Calculated properties

## rhabdophane-type LaPO$_4$
HSE06 hybrid DFT results
calculated band gap E$_g$: 7.04 eV
measured: LaPO4 (P21/c): band gap 8.7 eV

## marcasite-type OsP$_2$
HSE06 hybrid DFT results
calculated band gap E$_g$: 1.41 eV
measured: optical gap 1.2 eV (ceramic, 298 K, diffuse reflectance)

## TlRbI$_2$ (space group P4/mmm)
G0W0 with spin-orbit coupling results
calculated band gap E$_g$: 3.63 eV

## Ge3SeS2 (space group Cmc21)
DD-r2SCANH with spin-orbit coupling results
calculated band gap E$_g$: 1.69 eV

## NaHTe (space group P2$_1$/m)
DD-r2SCANH with spin-orbit coupling results
calculated band gap E$_g$: 3.57 eV

## AuLuGe (space group P6$_3$mc)
r2SCAN meta-GGA results
calculated band gap E$_g$: 0.00 eV

## Be$_2$Pt$_2$Ca (space group I4/mmm)
r2SCAN meta-GGA results
calculated band gap E$_g$: 0.00 eV

## HgCsP (space group Cmcm)
DD-r2SCANH with spin-orbit coupling results
calculated band gap E$_g$: 1.37 eV